Computed values

| formula | system | functional | remark | vacuum-aligned lowest unoccupied level of the product slab, free of gaseous products [eV] |
|---|---|---|---|---|
| Si(100)-(2×1), with one F on each dimer atom | etch step (*Si)2(*SiF)SiF + MeOH(g) → (*Si)2(*SiF)Si(OCH3) + HF(g) (MeOH replacing F), 1.18 nm² cell | HSE06-D3(BJ)//r2SCAN+rVV10 | its k-points omit Γ, so the gap may be too wide | -4.75 |
| Ge(110) with a single hydrogen atom chemisorbed on each first-layer germanium atom | etch step (*Ge)(*GeH)2GeF + HF(g) + H2O(g) → (*Ge)(*GeH)GeF2 + *GeH2 + H2O(g) (HF breaking the Ge-Ge chain bond, with H2O as the proton's relay), 1.36 nm² supercell | HSE06-D3(BJ)//r2SCAN+rVV10 | its k-points omit Γ, so the gap may be too wide | -3.04 |
| Si0.5Ge0.5(100)-(2×1):H (one H per dimer atom) | etch step (*GeH)(*Si)2SiF + HF(g) + H2O(g) → (*GeH)(*Si)SiF2 + *SiH + H2O(g) (HF breaking the Si-Si back bond, with H2O as the proton's relay), Si site with initial bond lengths Si–F 1.62 Å, Si–Si 2.35 and 2.36 Å, Si–Ge 2.46 Å, cleavage of the 2.36 Å bond, 1.22 nm² surface cell | r2SCAN+rVV10 | its k-points omit Γ, so the gap may be too wide; one random arrangement of the alloy | -3.62 |
| fluorine-terminated (0001) surface of α-quartz SiO2 (9.7 F atoms per nm²) | etch step (*O)SiF3 + HF(g) → *OH + SiF4(g) (HF breaking the last Si-O back bond; once the site has reacted with 1 HF), 1.44 nm² supercell | r2SCAN+rVV10 | one edge is a state of the slab's back | -2.66 |